- InBAl6N8 (P3m1): GGA-PBEsol elastic stiffness constant C13 112.2 GPa, elastic stiffness constant C33 401.2 GPa, elastic stiffness constant C44 84.26 GPa, Poisson's ratio (Voigt–Reuss–Hill average) 0.358, theoretical Vickers hardness (Hv, empirical model) 9.317 GPa, longitudinal wave speed cL in a polycrystal 8.398 km s⁻¹